{"formula": "Sc-doped polar orthorhombic ZrO₂ (Pca2₁) with Sc on 12.5% of cation sites and charge-compensating vacancies on 3.12% of O sites", "case": "zero stress, one Zr₂₈Sc₄O₆₂ special quasirandom structure (SQS)", "xc": "DFT (r2SCAN)", "remark": "the polar phase is strongly distorted", "mean static dielectric constant at fixed strain": 30.2, "κ along the long axis a (static, fixed strain)": 21.6, "static dielectric constant along b at fixed strain": 27.8, "static dielectric constant along the polar c axis at fixed strain": 41.4}
{"formula": "W adatom on a free-standing 1H-MoS₂ monolayer with a single top-side S vacancy, biaxially stretched by 2%", "xc": "RPBE on r2SCAN+rVV10 geometries", "remark": "not checked against measurements", "penetration barrier from above, relative to the landing site [eV]": 2.47, "bottom-to-top penetration barrier (E_b) from the as-landed adsorbed state [eV]": 2.22, "out-of-plane migration barrier through the layer, starting at the deepest site [eV]": 2.47}
{"formula": "gas-phase Ir(CO)₃⁺ production via e⁻ + Ir(SiH₃)(CO)₃ → Ir(CO)₃⁺ + SiH₃ + 2e⁻", "xc": "ωB97M-V//ωB97X-D3(BJ)", "remark": "not checked against measurements", "thermodynamic threshold (T = 0 K) [eV]": 10.77}
{"formula": "amorphous SiO₂ surface bearing 4.1 OH groups per nm²", "case": "full inhibitor layer of trichloro(propyl)silane (bound by Si(nPr)Cl3 + H* → SiC3H7Cl2* + HCl), supercell area 1.45 nm², surface density 2.8 molecules per nm²", "xc": "r2SCAN+rVV10", "remark": "this method missed its lab check on layers' densities and losses; one patch of a glass that a learned potential made; the slab has a lower form; this layer may not form", "average ΔE of reaction per molecule [eV]": -0.49, "re-adsorption reaction energy of the least strongly bound molecule [eV]": -0.42}
{"formula": "freestanding (110)-oriented tetragonal HfO₂ (P42/nmc) thin film with a thickness of 6 cation layers", "case": "Miller indices referred to a 3.6 × 3.6 × 5.2 Å cell, clean surface, symmetry-constrained", "xc": "r2SCAN+rVV10", "remark": "the same calculation in HSE06 missed its lab check; keeps its phase only while its symmetry is held; the k-mesh can miss a band edge", "ionisation energy I from bulk E_v (mean of top and bottom faces) [eV]": 8.30}
{"formula": "Cl on O's site in amorphous In-Ga-Zn oxide (In:Ga:Zn = 1:1:2)", "case": "at an O site originally bonded to Zn at 1.94 Å, Zn at 2.00 Å, In at 2.12 Å, Ga at 2.14 Å", "xc": "DD-PBE0", "remark": "a learned potential made the glass; not checked against measurements; one site in one model; includes a lasting rearrangement of the glass", "(+/−) level's depth below the conduction band minimum [eV]": -0.21}
{"formula": "amorphous Al₂O₃ surface bearing 7.2 OH groups per nm²", "case": "reaction B2H6 → B2H6* (in which its B-H bond parts), in-plane cell area 1.11 nm², pressure of the gas 10 Pa", "xc": "transition-state theory on ωB97M-V//r2SCAN+rVV10", "remark": "r2SCAN+rVV10 missed its lab check on sticking probabilities; one patch of a glass that a learned potential made; other bonds change too; the slab has a lower form; with estimated vibrations", "base-10 logarithm of the reverse rate coefficient in s⁻¹ at 250 °C": 4.2}
{"formula": "a-InGaZnO (In:Ga:Zn = 2:1:2)", "case": "Zn atom (neighbours O at 1.93, 1.96, 2.03 and 2.06 Å; nearest metal Zn at 2.97 Å; 2.26 Å from the defect) at an O vacancy (charge +2; the missing O was bonded to 1 In, 1 Ga and 1 Zn; nearest metals Zn at 2.3 Å, Ga at 2.7 Å, In at 3.0 Å, In at 3.1 Å and Ga at 3.4 Å)", "xc": "LAK ΔSCF on r2SCAN geometries", "remark": "not checked against measurements; a learned potential made the glass; without the cell's charged background, about 0.2 eV higher per unit of positive charge", "Zn 2p core-level binding energy shift relative to the Zn average in the defect-free film [eV]": 0.14}
{"formula": "bare monoclinic ZrO2(-111)", "case": "Si atom (in H2ISi; bonded to 2 H and I, and to O of the surface) of reacted SiH2I2 (split into H2ISi (on O and Zr) and I (on Zr)), coverage 0.75 per nm²", "xc": "r2SCAN ΔSCF on r2SCAN+rVV10 geometries", "remark": "not checked against measurements; other products may be lower", "chemical shift of the silicon 2p3/2 binding energy relative to Si with 2 H and 2 I neighbours in SiH₂I₂ vapour [eV]": -1.15, "Si 2p3/2 initial-state CLS (vs. Si bonded to 2 H and 2 I in gas-phase SiH₂I₂) [eV]": -0.36, "screening part of the silicon 2p3/2 core-level shift measured from Si with 2 H and 2 I bonded neighbours in SiH₂I₂ vapour [eV]": -0.79}
{"formula": "an antiparallel bilayer of ZrSe2 sliding from AbC AcB to AbC BaC stacking", "case": "under a vertical pressure of 2 GPa, sites lettered from the bottom, anions in capitals", "xc": "optB86b-vdW", "remark": "not checked against measurements", "a (fixed at the monolayer value) [Å]": 3.763, "change in electrostatic potential difference across the slab (vacuum above minus vacuum below) [mV]": -208.1, "switchable 2D polarization (half the absolute change in out-of-plane dipole moment per unit area) [pC/m]": 0.921, "2D stiffness coefficient C11 of a single layer [N/m]": 67.9, "2D stiffness coefficient C12 of a single layer [N/m]": 13.0}
{"formula": "bare β-Ga₂O₃ (010) surface", "case": "Cl atom (bonded to 2 Ga of the surface) of the adsorbed product of the step HfCl4 → HfCl3* + Cl*, adsorption density 0.73 nm⁻²", "xc": "PBEsol ΔSCF on r2SCAN+rVV10 geometries", "remark": "its lab check passed, but had no case like this; the surface is metastable, as it has a lower form; the product may have lower forms", "chlorine 2p3/2 ionisation energy referred to the adsorbate-free surface's vacuum level after calibration against a single measured line [eV]": 205.36}
{"formula": "the reaction dmap* → CH3N(CH2)CH2CH(CH3)O* + H* on Ni-terminated δ-Ni2Si(100) (axes b < a < c)", "case": "dmap: 1-dimethylamino-2-propoxide", "xc": "optB88-vdW//rev-vdW-DF2", "remark": "not checked against measurements", "ΔE of reaction with adsorbates at infinite separation [eV]": 0.51}